When a beryllium-for-silicon substitution adjacent to a boron-for-silicon substitution in 4H-silicon carbide (P6₃mc) (global-minimum configuration found for each charge state) is calculated with HSE06 (remark: the pair may not be bound; not checked against measurements), the change in defect formation energy at -1.5% volumetric strain under hydrostatic deformation, charge state -2, Fermi level at the VBM is -136 meV, the change in defect formation energy at +1.5% volumetric strain under hydrostatic deformation, charge state -2, Fermi level at the VBM is 124 meV, the formation enthalpy change of the defect in charge state -2 with -2% equibiaxial strain in the (001) plane, Fermi energy at the valence-band edge is -546 meV, the formation enthalpy change of the defect in charge state -2 with +2% equibiaxial strain in the (001) plane, Fermi energy at the valence-band edge is 61 meV, the formation energy at -1% strain under [100] uniaxial stress relative to the unstrained crystal, charge state -2, energetically most favourable orientation, Fermi level at the valence band maximum is -214 meV and the formation energy at +1% strain under [100] uniaxial stress relative to the unstrained crystal, charge state -2, energetically most favourable orientation, Fermi level at the valence band maximum is -30 meV. When a gallium-for-niobium substitution in niobium nitride (P6̄m2) (chemical-potential range limited by precipitation of the pure elements or by vacancies forming spontaneously, without other compounds as competing phases) is calculated with RPBE on r2SCAN geometries (remark: not checked against measurements), the Ga impurity formation energy in the Nb-rich limit, referenced to bulk Ga is 3.90 eV and the Ga impurity formation energy in the N-rich limit, referenced to bulk Ga is 1.99 eV. We ran r²SCAN on an O atom (bonded to 2 Ga and 2 Zn; 3.67 Å from the defect) at interstitial H (charge +1; as a hydroxyl; nearest metals Ga at 2.4 Å, Zn at 2.5 Å, In at 2.9 Å, Zn at 3.0 Å and Ga at 3.3 Å) in melt-quenched amorphous InGaZnO₄ (quench rate 3 K/ps) (remark: not checked against measurements; a learned potential made the glass; without the cell's charged background, about 0.2 eV higher per unit of positive charge; with the core hole its sign may differ) and found that its initial-state oxygen 1s core-electron binding energy minus its mean value in the film without defects is 0.12 eV and its O 1s binding energy shift without final-state effects, relative to the same atom in the absence of the defect is 0.09 eV. We ran r²SCAN on a Ga atom (bonded to 4 O; 3.01 Å from the defect) at interstitial H (charge +1; as a hydroxyl; nearest metals Ga at 2.4 Å, Ga at 2.5 Å, Ga at 3.0 Å, Ga at 3.1 Å and Ga at 3.2 Å) in amorphous Ga2O3 (remark: such values missed their lab check; a learned potential made the glass) and found that its C_Q(⁷¹Ga) is -16.7 MHz and its asymmetry ηQ of the quadrupole coupling tensor is 0.43. When acetylacetone (enol) adsorbed on a free monolayer of MoSe2 (molecular adsorption, coverage 0.66 nm⁻²) is calculated with r2SCAN+rVV10 (remark: not checked against measurements), the adsorption energy (negative if bound) is -0.53 eV. When the band of the bend of SH bonded to Ge and Hf (the higher in wavenumber of 2 such; one mode per cell) at the reacting site after the step S-H* + HfCl4 → S-HfCl3* + HCl on (SH + H)/Ge(100)-(2×1) with one pair on every dimer and all pairs oriented alike along the row (1.3 nm² surface cell) is calculated with PBEsol (remark: the product may have lower forms), the harmonic frequency is 670 cm-1. We ran r²SCAN on vacancy-assisted scandium migration in hafnium nitride (Fm3̄m) (Hf-site substitutional–vacancy pair, vacancy also on the Hf site) (remark: not checked against measurements) and found that its vacancy–solute binding energy, positive for attraction is 0.00 eV. When polar Pca2₁ HfO₂ with cation-site fractions of 3.12% La and 3.12% P (0 GPa, Hf₃₀LaPO₆₄ quasirandom supercell, single configuration) is calculated with HSE06 (remark: not checked against measurements), the a-axis lattice constant is 5.271 angstrom, the b-axis lattice constant is 5.051 angstrom and the cell length c is 5.100 angstrom. When the elementary step CH₃CH₂OH* → CH₃CH₂O* + H* on Ir(111) precovered with 1.9 cyclopentadienyl groups per nm² (supercell area of 1.61 nm²) is calculated with rev-vdW-DF2 (remark: this method missed its lab check on clean surfaces' barriers; the layer has a lower arrangement that the search missed), the forward barrier Ea,fwd, referenced to the adsorbed reactant is 0.65 eV and the Ea of the reverse step, with the products adsorbed apart as the reference is 0.62 eV. We ran RPBE//rev-vdW-DF2 on the reaction NiCp2(g) + 20 H2O(g) → Ni(s) + 10 CO2(g) + 25 H2(g) (remark: this method missed its lab check, putting depositions too far uphill) and found that its ΔE_rxn (electronic) is 6.24 eV, its free energy change of the reaction at 200 °C, 1 bar of each gas is -4.91 eV, its free energy change of the reaction at 300 °C, 1 bar of each gas is -6.34 eV and its free energy change of the reaction at 400 °C, 1 bar of each gas is -7.83 eV. When a C atom (bonded to H, 2 C and Zr; one of 5 alike) of intact adsorbed ZrCp(NMe2)3 on dehydrated a-SiO₂ surface carrying free OH groups (1.4 per nm²) alongside strained, exposed Si atoms (coverage = 0.69/nm2) is calculated with r2SCAN ΔSCF on r2SCAN+rVV10 geometries (remark: its lab check passed, but had no case like this; one small patch, and a learned potential made the glass; the surface is metastable, as it has a lower form; partly dissociated, with a bond stretched by over 18%; at best metastable, as a reacted form is lower), the C 1s BE (vs. E_vac of the adsorbate-free surface, one-point calibration to experiment) is 291.17 eV. We ran r2SCAN molecular dynamics on the recoil ejection of SiO3 from the surface of initially bare β-Si3N4(10-10), then modified (2 N replaced by 3 O: 6.0 per nm²) (kick along the outward normal to the group SiO3 as a whole with ligands that it shared with its neighbours, which has 1 Si-O and 3 O-Si bonds to the surface and whose Si lies 2.42 Å below the highest atom, 1.32 nm² cell at 0 K, one trajectory after a recoil of 29.67 eV, the departing fragment being the kicked atoms with any ligands that hung on them, less any that have broken away) and found that its elevation gain of the departing fragment at 78.81 fs is 3.51 angstrom, its elevation gain of the departing fragment at 117.92 fs is 4.84 angstrom, its elevation gain of the departing fragment at 119.51 fs is 4.87 angstrom, its elevation gain of the departing fragment at 127.41 fs is 5.02 angstrom and its elevation gain of the departing fragment at 164.07 fs is 5.51 angstrom.